Computed values

When Ti2ScN (R-3m) is calculated with HSE, the computed E_gap is 0.00 eV.